First-principles data

Task: estimate the optB88-vdW result for HfTiSi (space group I4/mmm).
Answer: N(E) within ~0.2 eV of E_F 0.903 states/eV per atom

Task: estimate the r2SCAN+SOC result for Mo5Ru (space group P4/mmm).
Answer: N(E) within ~0.2 eV of E_F 0.987 states/eV per atom

Task: estimate the PBEsol result for MgGa2 (space group P-62m).
Answer: N(E) within ~0.2 eV of E_F 0.392 states/eV per atom, direction-averaged ω_p 9.161 eV, basal-plane Drude plasma energy ħω_p 8.970 eV, bare c-axis plasma frequency ω_p,c 9.530 eV, ρ × λ (directional average) 7.508 10⁻¹⁶ Ω m² and in-plane ρ_0 × λ (⊥ c) 7.968 10⁻¹⁶ Ω m²

Task: estimate the r2SCAN-L result for Mg2HgN2 (space group I4/mmm).
Answer: N(E) within ~0.2 eV of E_F 0.206 states/eV per atom

Q: What does HSE06 give for dimagnesium stannide (space group P6_3/mmc) (at the lattice parameters of Mg2Ga) (remark: doubtful)?
A: The N(E) within ~0.2 eV of E_F is 0.330 states/eV per atom.

Q: What does r2SCAN+rVV10 give for Ta2V2WMo (space group P4mm) (on the lattice of Ta2V2WCr)?
A: The N(E) within ~0.2 eV of E_F is 0.972 states/eV per atom.

Task: estimate the WC result for ZrNiCuAl (space group P-3m1).
Answer: N(E) within ~0.2 eV of E_F 0.532 states/eV per atom and energy relative to the F-43m phase -0.78 meV per atom

Q: What does r2SCAN give for MgPtAl5 (space group P4/mmm)?
A: The N(E) within ~0.2 eV of E_F is 0.312 states/eV per atom.

Q: What does r2SCAN+rVV10 give for Fe7Ga (space group I4/mmm) ((110) in-plane biaxial strain of +1.5%)?
A: The N(E) within ~0.2 eV of E_F is 0.495 states/eV per atom, the degree of spin polarisation around E_F is -36.19 %, the maximum site-projected spin moment is 2.719 Bohr magnetons, the strain energy is 1.887 meV per atom and the average in-plane stress (tensile positive) is 1.985 GPa.

Q: What does revTPSS give for PtPdAl2 (space group Fm-3m)?
A: The N(E) within ~0.2 eV of E_F is 0.322 states/eV per atom and the mean carrier speed at the Fermi energy is 9.926 10⁵ m/s.

Task: estimate the vdW-DF-C09 result for CoNiGeSi3 (space group R3m).
Answer: N(E) within ~0.2 eV of E_F 0.193 states/eV per atom

Task: estimate the HSE06 result for Y2In (space group P6_3/mmc) (uniaxially strained by +1.2% along [1-100]).
Answer: N(E) within ~0.2 eV of E_F 1.046 states/eV per atom, strain energy 0.556 meV per atom and uniaxial normal stress (compression negative) 0.542 GPa

Task: estimate the HSE06 result for VS (space group P-6m2) (on the lattice of TiS).
Answer: N(E) within ~0.2 eV of E_F 0.726 states/eV per atom and mean carrier speed at the Fermi energy 3.752 10⁵ m/s

Task: estimate the rev-vdW-DF2 result for WPt2Ni (space group I4/mmm).
Answer: N(E) within ~0.2 eV of E_F 0.717 states/eV per atom and mean carrier speed at the Fermi energy 3.369 10⁵ m/s

Q: What does MN15-L give for YNi2Ge2 (space group I4/mmm)?
A: The N(E) within ~0.2 eV of E_F is 0.638 states/eV per atom.

Q: What does r2SCAN give for CuAl4Si (space group R-3m)?
A: The N(E) within ~0.2 eV of E_F is 0.275 states/eV per atom, the direction-averaged ω_p is 6.359 eV, the basal-plane Drude plasma energy ħω_p is 7.136 eV, the bare c-axis plasma frequency ω_p,c is 4.411 eV, the ρ × λ (directional average) is 12.19 10⁻¹⁶ Ω m² and the in-plane ρ_0 × λ (⊥ c) is 10.04 10⁻¹⁶ Ω m².